Relaxed structures from a DFT study of N on Si's site near the interface of SiO2 on Si(001)

They can include metastable forms and reference structures, such as a clean host or a free molecule. Learned potentials proposed many of the starting structures, and made any amorphous part.

A periodic cell (H6NO86Si165, charge +1), relaxed in r2SCAN:
258
Lattice="12.1738 0 0 0 12.1738 0 -0.3008 0.1299 29.8115" pbc="T T T"
H 12.063 5.039 0.1
Si 9.386 11.222 0.131
O 3.721 1.476 0.26
Si 2.505 9.154 0.272
Si 4.576 5.572 0.505
O 10.41 10.007 0.477
Si 2.145 1.093 0.558
Si 7.109 10.577 0.617
Si 5.232 1.97 0.694
Si 7.528 6.604 0.665
Si 11.946 7.71 0.701
Si 9.393 3.226 0.971
O 9.929 0.215 1.102
Si 11.569 4.271 1.276
Si 3.614 7.448 1.555
Si 2.275 11.087 1.689
Si 6.077 0.103 1.899
Si 7.173 8.578 1.9
Si 10.885 9.377 1.937
Si 0.995 2.639 2.013
Si 4.756 3.816 2.053
Si 8.282 4.91 2.086
Si 1.489 6.773 2.248
Si 9.655 1.331 2.272
Si 4.126 11.654 3.143
Si 10.321 5.3 3.191
Si 5.272 8.023 3.209
Si 0.564 10.235 3.174
Si 2.813 3.373 3.324
Si 9.015 9.019 3.319
Si 7.764 0.655 3.439
Si 11.583 1.693 3.489
Si 6.529 4.284 3.46
N 1.459 6.669 3.965
Si 3.48 1.354 4.553
Si 9.724 7.192 4.61
Si 4.698 9.838 4.596
Si 10.838 3.575 4.726
Si 5.915 6.202 4.651
Si 1.128 8.307 4.682
Si 8.419 10.91 4.659
Si -0.03 11.98 4.724
Si 7.152 2.459 4.791
Si 2.161 5.192 4.751
Si 1.756 0.61 6.008
Si 5.279 1.846 6.028
Si 4.105 5.592 6.037
Si 7.82 6.691 5.976
Si 2.93 9.137 5.993
Si 6.558 10.345 5.992
Si 10.237 11.522 6.034
Si 9.005 3.044 6.091
Si 0.449 4.295 6.077
Si 11.432 7.914 6.05
Si 9.635 1.199 7.39
Si 1.104 2.441 7.372
Si 4.704 3.7 7.357
Si 8.385 4.891 7.403
Si 12.037 6.109 7.439
Si 3.554 7.372 7.439
Si 7.212 8.525 7.36
Si 10.826 9.733 7.423
Si 2.332 10.963 7.372
Si 5.943 12.18 7.362
Si 7.783 0.62 8.722
Si 11.451 1.845 8.742
Si 2.917 3.07 8.74
Si 6.543 4.28 8.739
Si 0.498 10.377 8.742
Si 4.147 11.554 8.747
Si 10.206 5.505 8.776
Si 1.713 6.721 8.765
Si 5.406 7.926 8.772
Si 8.999 9.131 8.778
Si 3.535 1.235 10.086
Si 7.193 2.455 10.089
Si 10.856 3.676 10.115
Si 2.339 4.888 10.119
Si 5.965 6.083 10.146
Si 1.092 8.545 10.101
Si 4.78 9.755 10.117
Si 8.396 10.988 10.103
Si 12.067 12.213 10.108
Si 9.596 7.299 10.152
Si 5.365 1.839 11.44
Si 2.932 9.126 11.437
Si 1.717 0.651 11.475
Si 9.018 3.093 11.464
Si 0.532 4.267 11.476
Si 4.141 5.488 11.525
Si 7.785 6.67 11.529
Si 11.447 7.921 11.465
Si 6.585 10.393 11.479
Si 10.228 11.616 11.452
Si 9.651 1.29 12.819
Si -0.059 6.095 12.816
Si 7.161 8.543 12.804
Si 10.806 9.763 12.774
Si 2.315 10.954 12.763
Si 5.973 12.226 12.834
Si 1.159 2.474 12.892
Si 4.788 3.631 12.851
Si 8.421 4.854 12.93
Si 3.508 7.341 12.859
Si 8.97 9.189 14.13
Si 0.481 10.32 14.089
Si 4.117 11.55 14.134
Si 7.808 0.747 14.166
Si 11.468 1.898 14.215
Si 10.335 5.5 14.198
Si 5.347 7.973 14.179
Si 3.029 3.006 14.284
Si 6.556 4.22 14.292
Si 1.714 6.692 14.256
Si 9.71 7.395 15.446
Si 8.352 11.063 15.437
Si -0.119 12.149 15.421
Si 5.96 6.162 15.505
Si 3.57 1.099 15.629
Si 2.497 4.888 15.603
Si 1.035 8.546 15.564
Si 4.756 9.784 15.558
Si 10.909 3.705 15.653
Si 7.14 2.391 15.761
Si 7.932 6.591 16.663
Si 10.261 11.435 16.727
Si 1.754 0.11 16.816
Si 2.814 9.36 16.829
Si 6.429 10.929 16.78
Si 8.878 3.555 16.917
Si 0.68 4.322 16.932
Si 11.24 8.461 16.9
Si 5.524 1.045 16.992
Si 4.29 5.576 17.034
O 8.276 5.065 17.147
O 10.709 9.954 17.264
O 2.3 10.827 17.331
O 0.408 5.792 17.582
H 4.778 4.349 17.735
H 10.016 0.154 17.891
O 7.847 7.634 17.915
O 1.245 0.779 18.21
O 1.044 3.366 18.205
O 3.059 8.433 18.172
O 6.892 10.174 18.177
O 11.36 7.848 18.41
O 9.222 3.115 18.459
Si 4.143 7.319 18.665
Si 11.731 6.345 18.84
Si 7.035 8.691 18.819
O 10.394 5.465 18.977
O 5.539 8.098 18.958
Si 1.586 2.104 19.057
Si 4.616 1.352 19.195
O 3.2 2.186 19.234
Si 9.683 4.166 19.618
O 4.359 12.028 19.813
O 5.647 2.165 20.149
O 0.454 6.308 20.166
O 3.735 6.757 20.156
O 7.847 8.831 20.206
O 0.803 2 20.469
O 10.774 3.435 20.523
O 8.434 4.695 20.467
H 2.181 10.974 20.591
O 6.095 5.764 20.825
O 8.024 1.487 21.043
H 2.418 7.951 21.111
O 8.766 11.162 21.109
Si 3.491 11.413 21.066
O 10.612 0.889 21.156
Si 11.554 2.215 21.206
Si 4.734 6.418 21.41
Si 6.574 2.051 21.47
Si 8.17 9.718 21.521
Si 9.124 0.462 21.642
Si 7.288 4.953 21.551
Si 0.563 6.902 21.662
O 1.732 8.007 21.785
O 4.256 10.174 21.772
O 6.746 3.53 22.102
O 11.332 7.588 22.05
O 3.33 0.416 22.172
O 5.108 7.764 22.207
O 6.787 9.87 22.328
O 4.013 5.337 22.361
O 9.248 9.039 22.495
O 5.87 1.087 22.577
O 0.805 5.63 22.636
Si 5.308 9.31 22.626
O 11.789 2.652 22.747
O 7.78 5.835 22.822
Si 4.347 1.206 23.14
O 3.944 2.759 23.062
O 9.99 4.583 23.232
Si 10.427 8.225 23.21
O 8.999 0.563 23.26
Si 3.908 4.273 23.57
Si 11.011 3.508 23.878
Si 8.98 5.66 23.895
O 9.753 7.058 24.123
Si 1.103 5.279 24.176
O 11.354 9.135 24.19
O 5.123 9.444 24.24
O 2.487 4.48 24.304
O 11.256 0.223 24.456
O 4.253 0.589 24.639
Si 9.814 0.938 24.594
O 5.089 4.512 24.666
O 10.095 2.52 24.772
O -0.067 4.31 24.76
O 1.696 12.11 24.877
O 1.174 6.651 25.016
O 4.915 7.055 25.153
O 8.453 5.123 25.322
Si 5.543 8.504 25.491
Si 0.23 12.193 25.556
Si 3.088 0.186 25.679
O 7.161 8.434 25.719
Si 11.259 9.396 25.793
O 9.026 0.437 25.899
Si 5.015 5.609 25.855
O 9.669 9.482 26.063
O -0.143 10.759 26.253
Si 1.171 7.39 26.446
O 2.326 8.526 26.449
O 0.294 1.341 26.536
O 3.373 11.025 26.525
O -0.252 8.155 26.62
O 3.707 5.259 26.723
Si 8.207 9.224 26.68
O 2.887 1.399 26.75
Si 7.809 5.042 26.792
O 6.329 5.692 26.789
O 4.873 8.995 26.89
O 7.531 10.678 26.926
Si 3.37 9.545 27.139
O 7.515 3.511 27.216
Si 8.292 12.076 27.213
Si 1.523 1.964 27.429
O 1.72 3.588 27.579
O 1.438 6.248 27.59
O 7.229 0.982 27.771
Si 2.502 5.015 27.755
O 8.809 5.799 27.843
O 8.471 8.421 28.068
Si 7.246 2.466 28.408
O 9.36 11.782 28.402
O 3.015 9.625 28.72
O 1.193 1.315 28.885
Si 8.926 7.077 28.868
O 5.832 2.611 29.216
O 3.221 5.113 29.212
H 6.041 10.472 29.178
O 8.5 2.677 29.41
O 10.474 7.23 29.494
O 0.701 8.641 29.706
O 5.784 6.161 29.808

A periodic cell (H6NO86Si165, charge +1), relaxed in r2SCAN:
258
Lattice="12.1738 0 0 0 12.1738 0 -0.3008 0.1299 29.8115" pbc="T T T"
Si 9.365 11.212 0.103
O 3.846 1.378 0.182
O 5.909 6.095 0.168
Si 2.299 0.905 0.507
Si 2.415 8.861 0.464
O 10.395 10.026 0.482
Si 7.102 10.546 0.608
Si 5.329 1.903 0.669
Si 4.435 5.506 0.667
Si 7.425 6.618 0.685
Si 11.767 7.635 0.713
Si 12 3.963 0.778
Si 9.634 3.309 0.895
O 9.882 0.263 1.017
Si 2.361 10.963 1.661
Si 6.128 0.069 1.907
Si 1.169 2.41 1.932
Si 7.081 8.574 1.93
Si 10.832 9.38 1.938
Si 8.511 5.014 2.033
Si 3.219 7.078 1.981
Si 4.88 3.7 2.062
Si 0.274 5.89 2.095
Si 9.686 1.385 2.194
N 1.881 6.19 2.926
Si 0.482 10.449 3.078
Si 4.184 11.57 3.141
Si 2.965 3.126 3.296
Si 5.165 7.941 3.252
Si 8.946 9.087 3.333
Si 7.813 0.708 3.414
Si 11.611 1.776 3.417
Si 6.705 4.312 3.39
Si 10.415 5.59 3.378
Si 2.296 5.1 4.346
Si 3.559 1.226 4.563
Si 6.001 6.191 4.628
Si 4.748 9.812 4.613
Si 10.881 3.677 4.678
Si 9.649 7.349 4.735
Si 8.423 10.982 4.661
Si -0.049 12.111 4.748
Si 7.21 2.501 4.77
Si 1.011 8.966 4.801
Si 0.562 4.426 5.892
Si 4.093 5.613 5.876
Si 1.784 0.652 6.01
Si 5.331 1.87 6.006
Si 7.801 6.755 6.048
Si 2.965 9.244 6.026
Si 6.581 10.394 6.005
Si 10.236 11.582 6.042
Si 9.061 3.097 6.061
Si 11.458 8.022 6.054
Si 1.157 2.562 7.283
Si 4.701 3.752 7.282
Si 5.978 0.058 7.371
Si 9.663 1.268 7.389
Si 8.419 4.927 7.396
Si -0.069 6.164 7.359
Si 3.547 7.374 7.355
Si 7.199 8.584 7.395
Si 2.342 11.056 7.432
Si 10.846 9.828 7.461
Si 7.815 0.669 8.725
Si 11.51 1.923 8.687
Si 2.947 3.121 8.704
Si 6.547 4.318 8.692
Si 10.266 5.549 8.722
Si 1.741 6.759 8.734
Si 5.378 7.959 8.746
Si 9.013 9.17 8.788
Si 0.52 10.432 8.778
Si 4.186 11.617 8.767
Si -0.078 0.122 10.099
Si 3.55 1.298 10.083
Si 7.196 2.506 10.073
Si 10.891 3.726 10.087
Si 2.361 4.928 10.097
Si 5.973 6.117 10.114
Si 9.632 7.324 10.127
Si 1.116 8.575 10.094
Si 4.78 9.786 10.109
Si 8.421 11.037 10.104
Si 5.383 1.88 11.439
Si 9.038 3.138 11.433
Si 2.944 9.162 11.441
Si 10.254 11.669 11.442
Si 1.742 0.698 11.476
Si 0.558 4.304 11.463
Si 4.159 5.521 11.51
Si 7.804 6.696 11.495
Si 11.47 7.95 11.454
Si 6.6 10.419 11.463
Si 5.983 0.079 12.823
Si 9.657 1.335 12.805
Si 4.796 3.666 12.849
Si -0.042 6.125 12.809
Si 7.182 8.568 12.782
Si 10.829 9.801 12.754
Si 2.327 10.99 12.763
Si 1.178 2.514 12.89
Si 8.435 4.886 12.912
Si 3.525 7.369 12.853
Si 8.988 9.221 14.11
Si 0.497 10.344 14.086
Si 4.133 11.575 14.134
Si 7.817 0.773 14.159
Si 11.481 1.925 14.199
Si 10.348 5.529 14.185
Si 5.369 7.997 14.166
Si 3.044 3.033 14.291
Si 6.571 4.245 14.283
Si 1.731 6.714 14.252
Si 9.716 7.425 15.431
Si 8.362 11.086 15.43
Si -0.109 12.174 15.409
Si 5.969 6.184 15.497
Si 3.587 1.121 15.636
Si 10.92 3.727 15.636
Si 2.5 4.912 15.61
Si 1.047 8.564 15.562
Si 4.769 9.801 15.552
Si 7.141 2.41 15.76
Si 7.94 6.613 16.654
Si 10.274 11.456 16.718
Si 1.765 0.119 16.806
Si 2.828 9.365 16.831
Si 6.439 10.941 16.783
Si 8.89 3.573 16.895
Si 0.68 4.332 16.936
Si 11.246 8.478 16.894
Si 5.532 1.058 17.019
Si 4.302 5.589 17.03
O 8.298 5.087 17.128
O 10.728 9.976 17.253
O 2.315 10.837 17.321
O 0.38 5.79 17.595
H 4.793 4.355 17.714
H 10.028 0.173 17.883
O 7.844 7.642 17.915
O 1.243 0.78 18.198
O 1.051 3.365 18.2
O 3.067 8.434 18.174
O 6.887 10.172 18.176
O 9.238 3.124 18.431
O 11.345 7.858 18.402
Si 4.141 7.311 18.678
Si 7.027 8.691 18.827
Si 11.71 6.357 18.852
O 10.367 5.49 19.017
O 5.535 8.09 18.976
Si 1.58 2.099 19.054
Si 4.602 1.333 19.235
O 3.192 2.177 19.247
Si 9.673 4.16 19.614
O 4.327 12.006 19.834
O 5.609 2.124 20.229
O 0.448 6.334 20.167
O 3.72 6.722 20.157
O 7.831 8.824 20.217
O 0.787 1.981 20.459
O 10.771 3.424 20.505
O 8.397 4.628 20.457
H 2.15 10.976 20.629
O 6.072 5.723 20.811
O 10.586 0.875 21.133
O 7.999 1.479 21.095
H 2.429 7.976 21.121
O 8.701 11.151 21.137
Si 3.477 11.371 21.092
Si 11.536 2.197 21.192
Si 4.703 6.342 21.417
Si 6.548 2.023 21.544
Si 7.264 4.919 21.547
Si 8.131 9.695 21.549
Si 9.109 0.443 21.655
Si 0.562 6.929 21.663
O 4.235 10.088 21.727
O 1.735 8.03 21.786
O 11.334 7.624 22.044
O 6.715 3.516 22.147
O 3.36 0.333 22.244
O 5.053 7.678 22.247
O 4.015 5.204 22.335
O 6.745 9.783 22.365
O 9.232 9.037 22.511
O 0.803 5.661 22.641
Si 5.253 9.235 22.637
O 5.876 1.058 22.672
O 11.777 2.639 22.729
O 7.776 5.835 22.783
O 3.91 2.646 23.24
O 9.96 4.547 23.221
Si 10.416 8.222 23.215
O 9.043 0.53 23.272
Si 4.354 1.098 23.258
Si 3.89 4.205 23.607
Si 11.007 3.497 23.866
Si 8.962 5.646 23.869
O 9.756 7.029 24.099
Si 1.091 5.295 24.18
O 11.326 9.118 24.221
O 5.012 9.404 24.243
O 2.468 4.487 24.309
O 11.324 0.2 24.451
Si 9.878 0.909 24.592
O 4.271 0.378 24.722
O -0.085 4.322 24.74
O 5.058 4.494 24.701
O 10.127 2.494 24.777
O 1.163 6.656 25.038
O 1.729 11.916 24.995
O 4.813 7.027 25.179
O 8.399 5.132 25.287
Si 5.446 8.477 25.504
Si 0.241 12.11 25.602
O 7.07 8.44 25.684
Si 11.193 9.345 25.827
Si 3.11 12.208 25.804
O 9.094 0.402 25.892
Si 4.954 5.588 25.888
O 9.596 9.405 26.061
O -0.24 10.716 26.309
O 0.329 1.281 26.548
Si 1.115 7.346 26.494
O 11.855 8.098 26.646
O 2.254 8.496 26.567
Si 8.11 9.231 26.648
O 2.929 1.355 26.738
Si 7.764 5.054 26.758
O 3.679 5.221 26.793
O 6.283 5.696 26.796
O 3.303 10.966 26.835
O 4.824 8.939 26.935
O 7.483 10.715 26.853
O 7.509 3.516 27.17
Si 8.32 12.06 27.186
Si 3.329 9.424 27.334
Si 1.566 1.893 27.436
O 1.744 3.512 27.601
O 1.372 6.17 27.603
O 7.336 1.008 27.791
Si 2.465 4.967 27.812
O 8.736 5.838 27.804
O 8.299 8.461 28.063
Si 7.348 2.501 28.404
O 9.369 11.687 28.362
Si 8.754 7.106 28.84
O 1.28 1.177 28.869
O 3.052 9.237 28.94
O 5.95 2.599 29.239
H -0.073 4.315 29.178
H 6.006 10.489 29.177
O 3.131 5.099 29.29
O 8.619 2.822 29.353
O 10.272 7.251 29.491
O 0.598 8.509 29.798

A periodic cell (H6NO86Si165, charge +1), relaxed in r2SCAN:
258
Lattice="12.1738 0 0 0 12.1738 0 -0.3008 0.1299 29.8115" pbc="T T T"
O 0.895 8.382 0.006
Si 9.362 11.26 0.08
O 3.853 1.399 0.178
O 5.822 6.188 0.228
Si 2.302 0.942 0.517
Si 2.4 8.929 0.452
O 10.431 10.142 0.529
Si 7.108 10.576 0.601
Si 5.333 1.923 0.679
Si 4.372 5.538 0.728
Si 7.38 6.658 0.688
Si 11.724 7.698 0.722
O 9.806 0.39 0.911
Si 9.644 3.386 0.915
Si 12.046 4.062 0.868
Si 2.347 10.992 1.661
Si 6.134 0.089 1.911
Si 1.177 2.446 1.949
Si 7.117 8.614 1.93
Si 8.464 5.048 2.032
Si 3.241 7.239 2.048
Si 10.854 9.433 1.956
Si 4.865 3.721 2.072
Si 9.69 1.429 2.17
Si 0.158 6.02 2.212
Si 0.564 10.292 3.136
Si 4.179 11.606 3.138
Si 2.929 3.236 3.304
N 1.74 6.641 3.292
Si 5.221 8.004 3.272
Si 8.974 9.091 3.344
Si 7.832 0.719 3.407
Si 11.629 1.719 3.4
Si 6.688 4.322 3.402
Si 10.328 5.58 3.432
Si 1.213 8.306 4.41
Si 2.273 5.171 4.506
Si 3.543 1.283 4.563
Si 5.994 6.203 4.637
Si 4.748 9.844 4.632
Si 10.883 3.631 4.665
Si 8.44 10.986 4.658
Si -0.009 12.034 4.699
Si 7.214 2.5 4.769
Si 9.633 7.347 4.773
Si 0.533 4.368 5.945
Si 4.133 5.597 5.943
Si 2.933 9.103 5.919
Si 1.788 0.609 5.992
Si 5.339 1.854 6.003
Si 11.56 7.92 5.957
Si 6.599 10.391 6.006
Si 10.279 11.547 6.019
Si 9.07 3.068 6.064
Si 7.79 6.743 6.07
Si 1.162 2.494 7.294
Si 4.722 3.712 7.305
Si 2.339 10.941 7.331
Si 5.984 0.037 7.367
Si 9.68 1.224 7.375
Si 8.426 4.9 7.399
Si 12.091 6.121 7.376
Si 3.577 7.363 7.376
Si 7.207 8.576 7.402
Si 10.923 9.741 7.365
Si 7.828 0.64 8.714
Si 11.508 1.888 8.692
Si 2.95 3.085 8.706
Si 6.565 4.289 8.705
Si 10.262 5.518 8.739
Si 1.749 6.726 8.726
Si 9.071 9.137 8.734
Si 0.536 10.395 8.737
Si 4.164 11.553 8.709
Si 5.397 7.945 8.764
Si -0.067 0.074 10.077
Si 3.551 1.238 10.051
Si 7.211 2.47 10.072
Si 10.894 3.692 10.091
Si 2.367 4.899 10.092
Si 5.985 6.092 10.117
Si 9.64 7.307 10.12
Si 1.124 8.548 10.077
Si 4.783 9.769 10.105
Si 8.451 10.994 10.069
Si 5.382 1.838 11.415
Si 9.045 3.107 11.438
Si 11.48 7.927 11.445
Si 2.947 9.136 11.431
Si 6.62 10.393 11.438
Si 10.266 11.638 11.426
Si 1.745 0.663 11.46
Si 0.564 4.277 11.459
Si 4.166 5.492 11.503
Si 7.815 6.677 11.493
Si 10.835 9.776 12.747
Si 9.668 1.301 12.799
Si 4.801 3.63 12.832
Si -0.036 6.101 12.801
Si 3.53 7.343 12.843
Si 7.186 8.547 12.772
Si 2.331 10.963 12.754
Si 5.997 12.221 12.806
Si 1.185 2.483 12.878
Si 8.442 4.863 12.906
Si 7.823 0.748 14.149
Si 8.991 9.2 14.101
Si 0.501 10.323 14.079
Si 4.143 11.55 14.119
Si 11.489 1.902 14.193
Si 10.352 5.508 14.179
Si 1.735 6.691 14.244
Si 5.372 7.976 14.156
Si 3.048 3.007 14.28
Si 6.572 4.219 14.269
Si 9.717 7.405 15.424
Si 8.364 11.064 15.424
Si -0.103 12.153 15.405
Si 5.971 6.16 15.484
Si 4.772 9.778 15.543
Si 3.594 1.095 15.625
Si 10.922 3.706 15.629
Si 2.503 4.887 15.6
Si 1.05 8.542 15.552
Si 7.145 2.387 15.748
Si 7.939 6.594 16.645
Si 10.277 11.438 16.71
Si 1.772 0.097 16.801
Si 2.831 9.343 16.822
Si 6.44 10.921 16.776
Si 8.888 3.553 16.886
Si 0.68 4.315 16.927
Si 11.249 8.46 16.883
Si 5.535 1.04 17.013
Si 4.305 5.567 17.021
O 8.296 5.067 17.116
O 10.731 9.957 17.244
O 2.32 10.814 17.316
O 0.389 5.771 17.594
H 4.801 4.334 17.705
H 10.03 0.154 17.875
O 7.84 7.62 17.909
O 1.256 0.759 18.195
O 1.043 3.344 18.19
O 3.068 8.411 18.164
O 6.885 10.152 18.169
O 9.228 3.11 18.427
O 11.348 7.842 18.391
Si 4.142 7.289 18.671
Si 11.709 6.341 18.842
Si 7.025 8.671 18.82
Si 1.579 2.083 19.047
O 10.362 5.476 18.995
O 5.533 8.071 18.973
Si 4.602 1.333 19.231
O 3.191 2.175 19.242
Si 9.666 4.151 19.602
O 4.325 12.01 19.838
O 5.604 2.129 20.227
O 0.429 6.321 20.169
O 3.717 6.705 20.152
O 7.829 8.813 20.21
O 0.782 1.969 20.451
O 10.767 3.419 20.493
O 8.396 4.628 20.451
H 2.142 10.989 20.636
O 6.069 5.723 20.808
O 10.579 0.873 21.128
O 7.991 1.482 21.093
H 2.429 7.96 21.096
O 8.687 11.152 21.123
Si 3.471 11.38 21.095
Si 11.531 2.193 21.183
Si 4.701 6.34 21.415
Si 6.542 2.03 21.543
Si 7.265 4.923 21.542
Si 8.125 9.694 21.537
Si 9.1 0.442 21.646
Si 0.559 6.93 21.657
O 4.23 10.096 21.726
O 1.735 8.03 21.76
O 6.716 3.522 22.147
O 11.341 7.634 22.056
O 3.356 0.343 22.248
O 5.045 7.681 22.238
O 4.021 5.209 22.349
O 6.741 9.779 22.357
O 9.233 9.046 22.498
O 0.809 5.663 22.636
Si 5.247 9.237 22.628
O 5.867 1.074 22.677
O 11.77 2.646 22.719
O 7.775 5.844 22.776
O 9.966 4.574 23.212
Si 10.414 8.238 23.215
O 9.035 0.525 23.264
Si 4.344 1.113 23.263
O 3.894 2.661 23.254
Si 3.885 4.22 23.625
Si 11.002 3.51 23.851
Si 8.96 5.663 23.863
O 9.746 7.049 24.101
Si 1.082 5.309 24.18
O 11.31 9.146 24.224
O 5.003 9.406 24.234
O 2.469 4.52 24.332
O 11.31 0.229 24.462
Si 9.859 0.929 24.583
O 4.258 0.399 24.73
O -0.086 4.323 24.733
O 5.046 4.501 24.728
O 10.104 2.516 24.754
O 1.127 6.678 25.028
O 1.712 11.953 25.003
O 4.798 7.035 25.195
O 8.395 5.147 25.282
Si 5.432 8.489 25.502
Si 0.224 12.143 25.614
O 7.056 8.458 25.688
Si 11.174 9.377 25.829
Si 3.094 12.241 25.81
O 9.063 0.438 25.882
Si 4.945 5.599 25.912
O 9.577 9.435 26.063
O -0.257 10.745 26.315
Si 1.095 7.375 26.481
O 2.237 8.524 26.541
O 0.314 1.313 26.564
O 11.838 8.13 26.648
Si 8.09 9.261 26.649
O 2.914 1.388 26.746
Si 7.764 5.072 26.754
O 3.686 5.236 26.843
O 6.282 5.714 26.806
O 7.457 10.746 26.844
O 3.282 10.995 26.838
O 4.806 8.966 26.925
O 7.51 3.533 27.169
Si 8.315 12.079 27.183
Si 3.31 9.447 27.317
Si 1.554 1.926 27.45
O 1.733 3.545 27.632
O 1.357 6.203 27.59
O 7.374 1.035 27.845
Si 2.446 5.007 27.837
O 8.732 5.867 27.798
O 8.278 8.492 28.067
O 9.381 11.656 28.326
Si 7.376 2.542 28.427
Si 8.723 7.13 28.837
O 1.272 1.212 28.884
O 3.03 9.246 28.92
H 6.001 10.495 29.182
O 5.981 2.635 29.273
H -0.013 4.51 29.29
O 3.069 5.18 29.335
O 8.652 2.923 29.35
O 10.239 7.283 29.503
